Simulation summary

We ran PBEsol on the band of the Mo-N stretch of NH2 bonded to Mo and N (mixed with the skeletal bend at NH bonded to two Mo and N; antisymmetric Mo-N stretch of NH bonded to two Mo and N; one mode per cell) at the reacting site after the step N2H4 → NHNH2* + H* (N2H4 dissociates at a bond to H) on clean (110) surface of molybdenum (lateral cell size 1.1 nm²) (remark: not checked against measurements; the product may have lower forms) and found that its infrared intensity (per cell, field normal to the surface) is 0.3 km/mol.
When a Si dangling bond (backed by two Si and one O) with added OH (charge 0; 0.7 Å into the amorphous SiO2 from the Si/SiO2 interface at the channel's lower face; nearest its centre are O at 0.5 Å, H at 1.0 Å and Si at 1.3 Å) in a stack of lanthanum-doped HfO2/SiO2 on (001) silicon is calculated with PBEsol on HSE06 geometries (remark: atoms' shifts narrowly missed their lab check; one small model of the interface), the initial-state O 1s binding-energy shift caused by the defect (mean over 2 atoms 4.5 Å from the defect's centre) is 0.01 eV, the initial-state Si 2p binding-energy shift caused by the defect (one atom 4.6 Å from the defect's centre) is -0.03 eV, the initial-state Si 2p binding-energy shift caused by the defect (one atom 4.7 Å from the defect's centre) is 0.04 eV, the initial-state Si 2p binding-energy shift caused by the defect (one atom 4.8 Å from the defect's centre) is -0.01 eV and the initial-state Si 2p binding-energy shift caused by the defect (one atom 4.9 Å from the defect's centre) is -0.02 eV.